DFT results

gas-phase reaction Co(CO)2(NO)(PH3) → Co(CO)2(NO) + PH3 by a collision-limit estimate on ωB97M(2)//PBE0-D3(BJ) (remark: not checked against measurements; the functionals disagree widely; far from the other functionals) → upper-bound log10 k(p→∞) at 200 °C, with k in s⁻¹ -7.5, upper-bound log10 k(p→∞) at 300 °C, with k in s⁻¹ -3.0, upper-bound log10 k(p→∞) at 400 °C, with k in s⁻¹ 0.1
gas-phase reaction SbPh3 → SbPh2 + Ph by a collision-limit estimate on PBE0-D3(BJ) (remark: not checked against measurements) → upper-bound log10 k(p→∞) at 200 °C, with k in s⁻¹ -10.7, upper-bound log10 k(p→∞) at 300 °C, with k in s⁻¹ -5.3, upper-bound log10 k(p→∞) at 400 °C, with k in s⁻¹ -1.5
gas-phase reaction ZrCl3(hmds) → ZrCl3 + hmds, hmds: bis(trimethylsilyl)amido by a collision-limit estimate on PBE0-D3(BJ) (remark: not checked against measurements) → upper-bound log10 k(p→∞) at 200 °C, with k in s⁻¹ -28.2, upper-bound log10 k(p→∞) at 300 °C, with k in s⁻¹ -19.7, upper-bound log10 k(p→∞) at 400 °C, with k in s⁻¹ -13.7
the gas-phase reaction Cr(CO)5(CNMe) → Cr(CO)5 + CNMe, CNMe: methyl isocyanide by a collision-limit estimate on CCSD(T)//PBE0-D3(BJ) (remark: not checked against measurements; the program warned about an electronic state) → upper-bound log10 k(p→∞) at 200 °C, with k in s⁻¹ -3.3, upper-bound log10 k(p→∞) at 300 °C, with k in s⁻¹ 0.5, upper-bound log10 k(p→∞) at 400 °C, with k in s⁻¹ 3.2